phonons at Γ and the response to a field (r2SCAN+U) gives Cu<sub>4</sub>Pt<sub>3</sub>O<sub>8</sub> in R-3m (temperature: 600, bands: hse06, carriers: holes, doping: 19) an effective polar optical phonon energy ħω_po of 7 meV.
HSE06 predicts that CoSb2-type RhP<sub>2</sub> has a calculated direct band gap of 1.16 eV.
a photodiode's simulation (drift-diffusion, with HSE06's gap and AMSET on r2SCAN's bands) predicts that orthorhombic LaGaO3 in Pnma (wavelength: 193, thickness: 2000, diameter: 80, bias: 5, gap: HSE06, bands: semilocal) has a photodetector bandwidth of 3.91 GHz, a quantum efficiency at a wavelength of 193 nm of 100 %, a product of 3 dB bandwidth and QE of 3.91 GHz and a photocurrent density at saturation of 933.2 A/cm².
r2SCAN+U gives Sr<sub>3</sub>Ni<sub>2</sub>O<sub>6</sub> in R-3c an elastic shear modulus of 72 GPa and an elastic modulus of 183 GPa.
HSE06 predicts that PdPt<sub>3</sub>Si<sub>4</sub>S<sub>4</sub> in R3 has a calculated energy gap of 1.64 eV.
r2SCAN predicts that Li<sub>2</sub>NiGeO<sub>4</sub> in P4<sub>1</sub>22 has an elastic shear modulus of 90 GPa and an elastic modulus of 224 GPa.
TASK gives Mg6ZnC3 in Ia-3 a calculated energy gap of 0.00 eV.
r2SCAN gives SrAc2MoO6 in P21/c an elastic shear modulus of 48 GPa and an elastic modulus of 128 GPa.
r2SCAN+rVV10 predicts that the (010) surface of Al3Ge10P3 in Pmm2 has a surface energy γ of 1.27 J/m2.
r2SCAN+rVV10 gives TlAs<sub>2</sub>O<sub>6</sub> in P-31m a formation energy from the elements of -1.24 eV per atom.
HSE06 gives Cd<sub>2</sub>SeS in P-4m2 (temperature: 300, grain: 1000) a phonon thermal conductivity in the direction of highest conductivity at 300 K from HSE06 Boltzmann transport calculations of 11.94 W/m·K, an average isotopically pure lattice thermal conductivity at 300 K (BTE, HSE06) of 12.18 W/m·K, a four-phonon scattering rate normalized to the total rate for heat-carrying phonons at 300 K (BTE at the HSE06 level) of 32.5 %, a Λ at κ<sub>cum</sub>/κ<sub>L</sub> = 0.5 (HSE06 phonon BTE, 300 K) of 347.0 nm, an a-axis lattice thermal conductivity at 300 K (BTE, HSE06) of 11.94 W/m·K and a κ<sub>lat</sub> along the b axis at 300 K from the phonon Boltzmann equation in HSE06 of 11.94 W/m·K.
r2SCAN gives Ni2InGa in Pmm2 a V/N of 15.6 Å³ per atom.